First-principles data

## Hf3GeO8 in I-42m
DD-RSH-CAM results
computed smallest direct gap: 7.752 eV

## sanmartinite (ZnWO4), +2.4% strain along the [001] axis, no transverse cell relaxation
GW (G0W0 from HSE06) results
computed smallest direct gap: 4.899 eV

## K4SeTe in P4/mmm
mTASK results
computed smallest direct gap: 5.931 eV

## ordered In0.8Al0.2As in #160, lattice parameters set to In4AlP5 values
PBEsol results
computed smallest direct gap: 0.461 eV

## zinc-blende CdTe in #216, [001] axis strained uniaxially by +1%
HSE06 results
computed smallest direct gap: 1.493 eV
measured: unstrained CdTe (β, F-43m): band gap = 1.44 eV (300 K)

## K2Li2PtO4 in #12
r²SCAN results
computed smallest direct gap: 1.809 eV

## ordered Mg0.75Zn0.25Te in #215
AM05 results
computed smallest direct gap: 1.889 eV

## MgPb3SnS5 in #160, [0001] axis strained uniaxially by -3.6%
r2SCAN+SOC results
computed smallest direct gap: 0.162 eV